Calculated properties

MgCdZnTe3 (P3m1) by MS2 → orientationally averaged effective hole mass (harmonic average) 0.269 mₑ